First-principles data

Crystal & Symmetry & Method & Remark & Result \\
\hline
PrAl2Si2 & P-3m1 & r2SCAN & - & avg. Bader charge (Pr) 1.44 e; avg. Bader charge (Al) 1.78 e; avg. Bader charge (Si) -2.50 e \\
Sc5MgPd6 & Immm & r2SCAN & - & interband part of Im ε(ω) at a photon energy of 3 eV 5.2; interband part of Im ε(ω) at a photon energy of 5 eV 13 \\
IrAu$_2$Sn$_4$ & C2/m & r2SCAN & - & Re(ε) at 633 nm -3.5; imaginary part of the relative permittivity at 633 nm 22 \\
SrCaMg$_2$In$_2$ & P$\bar{3}$m1 & r2SCAN & - & ΔE$_f$ -0.41 eV per atom \\
La$_2$Pd$_3$Al$_4$Si & P$\bar{4}$m2 & r2SCAN & - & Re(ε) at 633 nm -3.0; imaginary part of the relative permittivity at 633 nm 19 \\
MnNi$_{12}$Cu$_3$ & P4/mmm & r2SCAN & - & free-carrier plasma frequency 4.95 eV; square root of the mean-square Fermi velocity 3.62 ×10⁵ m/s; product of electrical resistivity ρ and carrier mean free path λ 9.69 ×10⁻¹⁶ Ω m²; minimum plasma frequency 4.75 eV; maximum plasma frequency 5.04 eV; resistivity–mean free path product along the best axis 9.10 ×10⁻¹⁶ Ω m² \\
Sr2SnTeSe5 & Cmc21 & r²SCAN+rVV10 & - & N_4d(E$_F$) of Sr in states/(eV·Sr atom) 0.024; N_5s(E$_F$) of Sn in states/(eV·Sn atom) 0.13; N_5p(E$_F$) of Sn in states/(eV·Sn atom) 0.11; N_5s(E$_F$) of Te in states/(eV·Te atom) 0.010; N_5p(E$_F$) of Te in states/(eV·Te atom) 0.22; N_4p(E$_F$) of Se in states/(eV·Se atom) 0.084 \\
Ba2CuSn3 & Fmmm & r2SCAN & - & interband part of Im ε(ω) at a photon energy of 0.5 eV 24; interband part of Im ε(ω) at a photon energy of 0.75 eV 17; interband part of Im ε(ω) at a photon energy of 1 eV 16; interband part of Im ε(ω) at a photon energy of 1.25 eV 15; interband part of Im ε(ω) at a photon energy of 1.5 eV 20; interband part of Im ε(ω) at a photon energy of 2 eV 17 \\
Ba$_3$Cu$_4$P$_4$ & P$\bar{3}$m1 & r2SCAN & - & Bader volume averaged over Ba sites 25.9 Å^3; Bader volume averaged over Cu sites 15.7 Å^3; Bader volume averaged over P sites 25.1 Å^3 \\
Y$_6$CuSe$_3$S$_2$ & C2/m & r2SCAN & - & shear modulus μ 47.5 GPa; E 118 GPa; negative ratio of transverse to axial strain 0.24; calculated density 5.39 g/cc; inverse volume compressibility 76.9 GPa; elastic anisotropy (universal index) 0.75 \\
ScPuI$_6$ & C2/m & r²SCAN+rVV10 & - & ΔE$_f$ -1.38 eV per atom \\
RbNaTeBr6 & P312 & r²SCAN+rVV10 shifted to the HSE06 gap & - & long-wavelength limit of the optical refractive index n$_∞$ 2.05; high-frequency dielectric constant 4.20; 589 nm refractive index 2.21; zero-frequency electronic birefringence Δn(0) 0.002; birefringence value (Δn) at λ = 589 nm 0.012; Abbe no. 7.4 \\
LiTl$_3$Sb$_2$Se$_6$ & C2/m & r²SCAN+rVV10 & - & CIELAB lightness 75; a* value -3; CIELAB yellow-blue coordinate b* -1; C* value in CIELAB color space 3 \\
monoclinic Cs3HIF & P2_1/m, monoclinic & r²SCAN+rVV10 & - & conduction-band effective mass 1.20 m₀ \\
MgZnW2N4 & P-3m1 & r2SCAN & - & shortest W–N distance 2.12 Å; shortest Mg–N distance 2.15 Å; shortest Zn–N distance 2.18 Å \\
CsTi$_3$F$_9$ & C2/m & r2SCAN & - & Curie point temperature 142 K; magnetic ordering temperature in the mean-field approximation 205 K; Weiss constant θ 205 K; bandwidth of spin-wave excitations 135 meV \\
Ba$_2$IrPtIn$_4$ & Amm2 & r2SCAN & - & shear modulus μ 26.7 GPa; E 68.2 GPa; negative ratio of transverse to axial strain 0.28; calculated density 8.74 g/cc; inverse volume compressibility 46.3 GPa; elastic anisotropy (universal index) 0.99 \\
Nb$_6$MoIr & Amm2 & r2SCAN & - & spectral width of the hyperbolic regime 0.00 eV; mean imaginary dielectric constant ε₂ due to interband transitions at wavelengths of 800 to 2500 nm 69 \\
W$_2$IrB$_2$ & Immm & r2SCAN & - & B–B nearest-neighbor distance 1.78 Å; shortest Ir–B distance 2.19 Å; shortest W–B distance 2.34 Å \\
NaCrGeS$_3$ & P2$_1$/m & r²SCAN+rVV10 & - & in-plane electron effective mass 1.6 m₀; conduction-band density-of-states effective mass 4.9 m₀; conduction band effective density of states N$_c$ at room temperature 2.7e+20 cm^-3; spacing of the two lowest conduction bands in the spin channel of the CBM 0.03 eV; hole effective mass m$_h$* 1.2 m₀; m$_h$* (∥ layers) 1.6 m₀ \\
La$_6$As$_2$Se$_3$S & C2/m & r²SCAN+rVV10 & - & volume per atom 28.1 Å³ per atom \\
LiNd4AuO8 & Cmmm & r²SCAN shifted to the HSE06 gap & 4f levels left out & direct absorption edge (α = 1 μm⁻¹) 4.26 eV; calculated absorption onset relative to the band gap 0.80 eV; direct absorption edge (α = 10 μm⁻¹) 4.99 eV; direct contribution to the absorption coefficient at 589 nm 0.00 per μm; photovoltaic efficiency limit of a 0.5 μm film from direct optical transitions 0.2 % \\
KAg$_2$SbS$_4$ & I$\bar{4}$2m & r²SCAN+rVV10 & - & splitting of the top two valence bands 1.17 eV \\
C$_{26}$H$_{24}$Cl$_2$FeN$_8$O$_{10}$S$_2$ & P$\bar{1}$ & r²SCAN+rVV10 & - & Bader volume averaged over Fe sites 8.4 Å^3; Bader volume averaged over C sites 9.9 Å^3; Bader volume averaged over O sites 16.1 Å^3; Bader volume averaged over N sites 13.1 Å^3; Bader volume averaged over H sites 5.8 Å^3; Bader volume averaged over S sites 24.8 Å^3 \\